Computed values

Formula  Symmetry  Case  Functional  Result
ordered Sn<sub>0.25</sub>Ge<sub>1.75</sub>Te  Cm  -  r2SCAN+rVV10  near-Fermi-level density of states (DOS, window half-width ≈ 0.4 eV) 0.144 states/eV per atom; G<sub>VRH</sub> 20.25 GPa; Young's modulus (Voigt–Reuss–Hill average) 51.16 GPa; max. Γ phonon freq. (computed cell) 270.4 1/cm; ΔE<sub>mix</sub> vs. Cmcm Sn<sub>2</sub>Te and Cmcm Ge<sub>2</sub>Te 23.34 meV atom⁻¹; polycrystalline Poisson's ratio ν (Hill average) 0.263
AlPtTiW<sub>5</sub>  Pmm2  -  WC  near-Fermi-level density of states (DOS, window half-width ≈ 0.4 eV) 0.882 states/eV per atom
AlB2-type hafnium diboride  -  hafnium-site niobium, 1/8 substitution  DFT-LDA  near-Fermi-level density of states (DOS, window half-width ≈ 0.4 eV) 0.137 states/eV per atom
AlB2-type magnesium diboride  -  boron-site bromine, 1/48 substitution  HSE06 hybrid DFT  near-Fermi-level density of states (DOS, window half-width ≈ 0.4 eV) 0.146 states/eV per atom
NbPt<sub>9</sub>Sc<sub>2</sub>  P4/mmm  platinum-site iridium (site 2 of 4), 1/18 substitution  DFT-LDA  near-Fermi-level density of states (DOS, window half-width ≈ 0.4 eV) 0.457 states/eV per atom
AgLa<sub>2</sub>Rh<sub>4</sub>Sn<sub>3</sub>  C222  tin-site arsenic (8-fold site), 1/9 substitution  HSE06 hybrid DFT  near-Fermi-level density of states (DOS, window half-width ≈ 0.4 eV) 0.466 states/eV per atom
ordered Mg<sub>0.875</sub>Zn<sub>0.125</sub>  P3m1  neutral vacant magnesium site (site 3 of 3), 72 atoms/cell  r2SCAN meta-GGA  near-Fermi-level density of states (DOS, window half-width ≈ 0.4 eV) 0.333 states/eV per atom
ordered Ti<sub>5</sub>Ge<sub>1.5</sub>Si<sub>1.5</sub>  P-62m  -  SCAN+rVV10  near-Fermi-level density of states (DOS, window half-width ≈ 0.4 eV) 0.660 states/eV per atom